First-principles data

DFT-PBEsol gives PdNF (P-1) an electronic density of states near the Fermi level (within about 0.4 eV) of 0.295 states/eV per atom.
PET-OMAD-S (machine-learned potential) predicts that Al3In2GaN2As4 (Cm) has a B0 of 70 GPa.
DFT-r2SCAN predicts that Ti6Ga2As(10-10) surface (P-62m) (film thickness 18.1 Å) has an electronic density of states near the Fermi level (within about 0.2 eV) of 0.923 states/eV per atom.
DFT-r2SCAN predicts that Pd5Se4 (P21/c) has a formation energy of -0.33 eV atom⁻¹.